When In8La3Ni3 (C2/m, No. 12) is calculated with r2SCAN meta-GGA, the average Bader volume of La is 23.5 Å^3, the average Bader volume of Ni is 17.9 Å^3 and the average Bader volume of In is 24.5 Å^3.

We ran r2SCAN+rVV10 on BiMnSe2 (R-3m, No. 166) and found that its unscreened intraband plasma energy is 4.94 eV, its minimum Drude plasma frequency over polarization directions is 3.53 eV, its position of the lowest plasmon resonance is 17.88 eV, its solar absorptance α_s (opaque) is 42 %, its light transmittance τ_v of a 10 nm layer is 35 % and its hyperbolic bandwidth is 0.00 eV.

We ran r2SCAN meta-GGA on SrBi4Ti4O15 (Cmc21) and found that its C44 is 30.5 GPa, its C55 is 69.8 GPa and its C66 is 74.1 GPa.

When Ba5PSb2 (Pnma, No. 62) is calculated with r2SCAN+rVV10, the average Bader volume of Ba is 32.7 Å^3, the average Bader volume of Sb is 56.0 Å^3 and the average Bader volume of P is 42.7 Å^3.

We ran r2SCAN meta-GGA on O7Si2ThYb (C2, No. 5) and found that its density-of-states mass of conduction electrons is 0.81 m_e, its effective density of states at the conduction band edge at room temperature is 1.8e+19 per cm³, its energy distance from the lowest conduction band to the next is 0.81 eV and its valence-band separation E_v1 − E_v2 is 0.01 eV.

We ran r2SCAN+rVV10 on CuC4N10H10Br2 (P-1, No. 2) and found that its N–H nearest-neighbor distance is 1.02 angstrom, its C–H nearest-neighbor distance is 1.09 angstrom, its N–N nearest-neighbor distance is 1.30 angstrom, its C–N nearest-neighbor distance is 1.33 angstrom, its Cu–N nearest-neighbor distance is 1.96 angstrom and its Cu–Br nearest-neighbor distance is 2.48 angstrom.

We ran HSE06 hybrid DFT on silver indium diphosphate (P21/c, No. 14) and found that its calculated energy band gap is 4.49 eV.

We ran r2SCAN shifted to the HSE06 gap on YbAlAsO (Pmc21) and found that its calculated optical absorption onset relative to E_g is 0.12 eV, its direct absorption onset at α = 10 μm⁻¹ is 1.51 eV, its direct absorption coefficient at 589 nm is 28 per μm and its ideal solar cell efficiency η (thickness L = 0.5 μm, direct absorption) is 29.3 %.

When AgCsF6Ge (P312, No. 149) is calculated with r2SCAN meta-GGA, the electron mass m* in the basal (ab) plane is 0.60 m_e and the c-axis electron effective mass is 0.76 m_e.

When Ti3NiIr2Ga2Al (Amm2) is calculated with r2SCAN meta-GGA, the C44 is 87.4 GPa, the C55 is 106 GPa and the C66 is 106 GPa.

When In6Mg5Pd (Immm, No. 71) is calculated with r2SCAN meta-GGA, the σ_abs/V for a small spherical nanoparticle in water at λ = 400–700 nm is 7.8 μm²/μm³ and the σ_abs/V for a small spherical nanoparticle in water at λ = 700–1350 nm is 3.2 μm²/μm³.

When CaPt2Y2 (P4/mbm, No. 127) is calculated with r2SCAN meta-GGA, the calcium electric field gradient (V_zz) is 2.98 ×10²¹ V/m², the Ca quadrupolar asymmetry parameter η_Q is 0.00, the magnitude of C_Q(Ca) is 2.94 MHz, the highest ν_NQR(Ca) is 0.630 MHz, the yttrium electric field gradient (V_zz) is 6.11 ×10²¹ V/m² and the Y quadrupolar asymmetry parameter η_Q is 0.26.